Calculated properties

BiInS₃ (bismuth indium sulfide) in No. 36 by r2SCAN+rVV10 → formation energy -0.56 eV per atom
Ni-Ir compound Ni₂Ir in No. 63, (131) facet by BEEF-vdW, on RPBE's structures → adsorption energy of H by BEEF-vdW -0.42 eV, adsorption energy of CO by BEEF-vdW -2.05 eV, adsorption energy of H less that of CO by BEEF-vdW 1.63 eV